| Compound | System | Theory | Remark | net Ir deposition per ALD cycle at 300 °C [atoms/nm²] |
|---|---|---|---|---|
| thermal atomic layer deposition of Ir on Ir(111) from Ir(acac)(CO)2 and SiH(CH3)3, with the metal precursor dosed first | doses: 10 Pa for 2 s then 100 Pa for 10 s, with 5 s purges, acac: acetylacetonate | a mean-field microkinetic model on r2SCAN+rVV10//rev-vdW-DF2 (worse than guessing on published processes) | this model missed its lab check; the model has no sink for the precursor's carbon, so any that stays limits growth; no growth of Ir, with solid C favoured; that may be false, as this functional puts deposition too far uphill; not yet steady | 0.15 |